DFT results

r2SCAN+rVV10 on rescaled r2SCAN geometries gives boron trapped by the copper vacancy in copper dialuminide in I4/mcm (remark: not checked against measurements) a base-10 logarithm of the number of vacancies per host atom needed to bind half of the boron atoms at 100 °C of -10.5, a base-10 logarithm of the number of vacancies per host atom needed to bind half of the boron atoms at 400 °C of -6.1 and a base-10 logarithm of the number of vacancies per host atom needed to bind half of the boron atoms at 800 °C of -4.1.
r2SCAN+rVV10 predicts that a freestanding (100)-oriented film of TiO2 in the α-PbO2 structure (Pbcn, 6 cation layers thick) (Miller indices referred to a 4.5 × 5.5 × 4.9 Å cell, clean surface) (remark: not checked against measurements; the k-mesh can miss a band edge) has an electron affinity E_vac − E_C (bulk E_C, avg. of both faces) of 5.12 eV.